Calculated properties

Task: estimate the DFT-r2SCAN result for Lu₂Ir₃Al₉ (space group Cmcm, orthorhombic).
Answer: total magnetic moment per atom 0.00 μ_B/atom

Task: estimate the DFT-HSE06 result for In₅Ga₂AlAs₈ (space group P4̄, tetragonal).
Answer: theoretical E_g 0.82 eV

Task: estimate the rev-vdW-DF2 result for (AsF₅)₁₅(COF₄) (space group Pm, monoclinic).
Answer: average volume per atom 15.2 A^3/atom

Task: estimate the DFT-r2SCAN result for He in an interstitial position in Zr₂Se (space group Pnnm, orthorhombic).
Answer: He binding energy (one added atom) -1.91 eV, ΔV on adding one He atom 5.7 Å^3 and change in total magnetic moment of the cell on adding one He atom 0.00 Bohr magnetons